First-principles data

orthorhombic SnCaSrO4 (Cmcm) | evGW0@PBEsol | calculated bandgap energy 4.90 eV
C6H8Cl2N2Ni (P2/c) | hybrid DFT (HSE06) | calculated bandgap energy 3.70 eV
chalcopyrite GaCuS2 (I-42d), +1.5% uniaxial strain along [100] | DFT (r2SCAN) | calculated bandgap energy 1.23 eV; vs measured: unstrained GaCuS2 (chalcopyrite, I-42d): band gap 2.4 eV (300 K)
orthorhombic GaAl2LuN4 (Cmmm) | DFT-PBEsol | calculated bandgap energy 2.12 eV
tetragonal Co8Ru4W2MoNb (I4mm), at 2.5 GPa | PBEsol+DMFT | calculated bandgap energy 0.00 eV
orthorhombic PbCO3 (Pmmn) | RS-DDH | calculated bandgap energy 5.39 eV; vs measured: PbCO3 (Pnma): band gap 4.4 eV
orthorhombic NiSrS2O (Cmcm) | hybrid DFT (HSE06) | calculated bandgap energy 0.00 eV
SrN6 (P21/m), on the lattice of BaN6 | hybrid DFT (HSE06) | calculated bandgap energy 5.26 eV
MgNi2Ga (Fm-3m) | r2SCAN+SOC | calculated bandgap energy 0.00 eV
half-Heusler PbPdZr (F-43m) | QSGW | calculated bandgap energy 0.60 eV
tetragonal NbNa2Br4I2 (I4/mmm) | DFT (r2SCAN) | calculated bandgap energy 0.00 eV
tetragonal RhIrCr2Nb4 (P4/mmm) | OFR2 | calculated bandgap energy 0.00 eV
Ti4Rh4Bi3As (P-43m) | DD-PBE0 | calculated bandgap energy 1.02 eV
Mn7Pd9 (I4/mmm), -1.2% biaxial strain in the (110) plane | PBEsol+DMFT (remark: not the ground state) | calculated bandgap energy 0.00 eV
monoclinic ZrMgK2Se3S (Pm) | hybrid DFT (HSE06) | calculated bandgap energy 1.79 eV
trigonal Mo2NbO8 (P-3m1), on the lattice of CrMo2O8 | DFT (LDA) | calculated bandgap energy 0.00 eV
triclinic AuPt3Zr2Hf2 (P1) | hybrid DFT (HSE06) | calculated bandgap energy 0.00 eV
monoclinic Ga2ZrF8 (C2/m) | hybrid DFT (HSE06) | calculated bandgap energy 5.34 eV
orthorhombic Ti2SiGeO8 (Pmma) | mBJ | calculated bandgap energy 2.45 eV
monoclinic MoKRbCl4Br2 (C2), -2.4% uniaxial strain along [001] | hybrid DFT (HSE06) | calculated bandgap energy 1.23 eV
tetragonal PbNa2SiSe4 (I-42m), on the lattice of Na2BaSiSe4 | DFT-PBEsol | calculated bandgap energy 1.62 eV
tetragonal ordered Sc0.6Ga0.4N (I-4m2) | hybrid DFT (HSE06) | calculated bandgap energy 3.22 eV
HP1-SiS2, -1.2% uniaxial strain along [001] | HSE06+D3 | calculated bandgap energy 4.31 eV
tetragonal Ga3Zn4CuY2 (P-4m2), +2% biaxial strain in the (100) plane | DFT (r2SCAN) | calculated bandgap energy 0.00 eV
rhombohedral ZnCu2RuSc4 (R-3m) | HSEsol | calculated bandgap energy 0.00 eV
tetragonal Ga3NbSc4 (I4/mmm) | DFT (r2SCAN) | calculated bandgap energy 0.00 eV
monoclinic Cu2Ni2Co3 (C2/m) | HSE03 | calculated bandgap energy 0.00 eV
monoclinic Cu3CdPd (C2/c) | DFT-PBEsol | calculated bandgap energy 0.00 eV
rhombohedral ordered SnS0.4Te0.6 (R-3m), on the lattice of Pb5S2Te3 | DFT-PBEsol | calculated bandgap energy 0.00 eV
Ni2SiO4 (Fd-3m), -1.5% uniaxial strain along [111], other dimensions held | r2SCANh | calculated bandgap energy 3.90 eV
Na2ZnGeTe4 (I-4) | B3LYP | calculated bandgap energy 2.26 eV
rhombohedral AuPrO3 (R-3c) | SOGGA (remark: doubtful: the cell isn't fully relaxed) | calculated bandgap energy 0.00 eV